PBEsol+DMFT at 600 K with a fixed double counting predicts that Heusler Co2MnSi (Fm-3m) (double counting: fixed, kelvin: 600) has a magnetic ions' share of the states at the poorer edge of the gap by DMFT, taken as 0 if there is no gap or a wide band sets it of 0.0 %.
PBEsol+DMFT at 600 K with a fixed double counting gives tetragonal MnNiZn (I4mm, #107) (double counting: fixed, kelvin: 600) a magnetic ions' share of the states at the poorer edge of the gap by DMFT, taken as 0 if there is no gap or a wide band sets it of 0.0 %.
PBEsol+DMFT at 600 K with a fixed double counting predicts that TiFeCo2 (Fm-3m) (double counting: fixed, kelvin: 600) has a magnetic ions' share of the states at the poorer edge of the gap by DMFT, taken as 0 if there is no gap or a wide band sets it of 0.0 %.